Simulation summary

r²SCAN+U run on Ni6(P3O10)(P2O7)2 (space group P2_1/m, no. 11) finished: bulk modulus K = 102 GPa
r2SCAN run on Co2MnSn (space group Fm-3m) finished: largest atom-resolved magnetic moment = 3.40 μ_B, saturation magnetisation μ_0M_s = 1.15 T, abs(P(EF)) = 29 %, E(lowest non-FM order) − E(FM) = 103 meV per magnetic atom; vs measured: ordered moment = 3.6 μB (L2_1, for Mn); Co2MnSn (Fm-3m): saturation magnetisation = 0.993 T (298 K, effective magnetisation, includes small anisotropy contribution; 100 nm film, ferromagnetic resonance)